Formula	Symmetry	System	Theory	Result
Sc2TiSi	Pbcm	-	DFT-r2SCAN	formation energy -0.53 eV/atom
tetragonal La$_2$ZnNiS$_5$	I4/mmm, no. 139	-	r2SCAN+rVV10	volume 19.7 Å³/atom
tetragonal Ag$_2$Mg$_2$O$_3$	I4$_1$/amd, no. 141	-	r2SCAN+rVV10	net magnetic moment 0.00 μB/atom
Cs3(AsF6)F	P4/mbm	(110) surface	r2SCAN+rVV10	surface energy 0.11 J/m2
C8HS	P1	-	derived from diffusion Monte Carlo on cohesion (with LDA's fixed nodes) and from the RPA on formation and cohesion (on r2SCAN's orbitals)	shortfall of the RPA's cohesive energy 0.44 eV per atom
trigonal InGeSb	P3, no. 143	-	r2SCAN+rVV10	volume 30.5 Å³/atom
tetragonal Ba$_4$Mn$_2$TiSnO$_{11}$	P4$_2$/mmc, no. 131	-	DFT-r2SCAN	bulk modulus 146 GPa
monoclinic tribarium tungstate	P2$_1$/c, no. 14	-	DFT-r2SCAN	formation energy -2.92 eV/atom
orthorhombic MnScTiO$_5$	Cmc2$_1$, no. 36	-	r2SCAN+U	largest atomic moment 3.23 μB; magnetisation 0.00 T; lead of parallel spins over the best other order -1 meV per magnetic atom
monoclinic Sr$_3$Nb$_2$As$_4$	P2$_1$/c, no. 14	-	DFT-r2SCAN	computed band gap 0.00 eV
antiperovskite manganese nickel nitride	-	-	DFT-r2SCAN	largest atomic moment 3.08 μB; magnetisation 0.00 T; size of the spin polarisation at Fermi level 0.00 %; lead of parallel spins over the best other order -42 meV per magnetic atom
Co3AuO6	C2/m	-	r2SCAN+U	density 7.97 g/cm³; energy above competing phases 47 meV/atom
triclinic Cs$_4$NaPbNS$_3$	P$\bar{1}$, no. 2	-	DFT-r2SCAN	volume 35.8 Å³/atom
monoclinic SrY$_2$ZnO$_5$	P2$_1$/m, no. 11	-	r2SCAN+rVV10	formation energy -3.20 eV/atom
PdPt2Au	P4/nmm	-	DFT-r2SCAN	net magnetic moment 0.00 μB/atom
MgSi2Se5	Pmma	-	r2SCAN+rVV10	density 3.97 g/cm³; cohesive energy 3.84 eV/atom
intermetallic NbWMn6	P4/mmm, #123	-	DFT-r2SCAN	density 8.53 g/cm³; energy above competing phases 141 meV/atom; cohesive energy 4.10 eV/atom; states at Fermi level 0.84 per eV per atom
tetragonal Mn$_2$CuGa	P4/mmm, no. 123	-	DFT-r2SCAN	largest atomic moment 3.70 μB; magnetisation 0.00 T; size of the spin polarisation at Fermi level 0.00 %; lead of parallel spins over the best other order -18 meV per magnetic atom
Mn2MoO6	P-1	-	DFT-HSE06	largest atomic moment 3.26 μB; magnetisation 0.00 T; lead of parallel spins over the best other order -36 meV per magnetic atom
HfCuAg2	Pmmn	-	DFT-r2SCAN	density 11.31 g/cm³; energy above competing phases 39 meV/atom; cohesive energy 4.06 eV/atom; states at Fermi level 0.52 per eV per atom
rhombohedral cesium germanium iodide	-	(11$\bar{2}$0) face	DFT-r2SCAN	ionization energy 5.57 eV
ordered Rb<sub>0.5</sub>Li<sub>0.5</sub>NO<sub>3</sub>(1 1 0) slab	I-42d, #122	-	DFT-r2SCAN	surface energy 0.19 J/m2
Zr4TaNbN6	P-62m	-	DFT-r2SCAN	bulk modulus 239 GPa
Cr2O3(PO4)	P1	-	r2SCAN+U	shear modulus 29 GPa; Young's modulus 67 GPa